Calculated properties

## Ag₂S (silver(I) sulfide) (space group Cmcm, No. 63), -1% biaxial strain in the (001) plane
DFT-PBEsol results
distance from Ag to its farthest first-shell neighbor: 2.610 Å
out-of-plane strain normal to (001): 1.891 %

## AgPd2AuIn2 (space group P3m1)
DFT-PBEsol results
remark: doubtful
distance from Ag to its farthest first-shell neighbor: 3.362 Å

## Zr₂CoAg (space group Amm2, No. 38), -1% biaxial strain in the (010) plane
DFT-PBE results
distance from Ag to its farthest first-shell neighbor: 3.374 Å
out-of-plane strain normal to (010): 1.458 %

## AgLiTa2O6 (space group Cmmm), at 6 GPa
DFT-PBE results
distance from Ag to its farthest first-shell neighbor: 2.723 Å
change in cell volume: -3.514 %

## NiAg₂Al₅ (space group Pmm2, No. 25), -1.2% biaxial strain in the (001) plane
DFT-PBEsol results
distance from Ag to its farthest first-shell neighbor: 2.952 Å
out-of-plane strain normal to (001): 1.665 %

## BaAg2SnSe4 (space group I222), +1.5% uniaxial strain along [001]
DFT-PBE results
distance from Ag to its farthest first-shell neighbor: 2.565 Å
strain averaged over the two transverse directions: -0.452 %

## CaAgO₂ (space group Cmme, No. 67), +1.2% uniaxial strain along [001]
DFT-PBEsol results
distance from Ag to its farthest first-shell neighbor: 2.257 Å
strain averaged over the two transverse directions: -0.308 %

## Ag₅CuSn₂ (space group Pmm2, No. 25), +1.5% biaxial strain in the (001) plane
DFT-PBEsol results
distance from Ag to its farthest first-shell neighbor: 3.046 Å
out-of-plane strain normal to (001): -1.597 %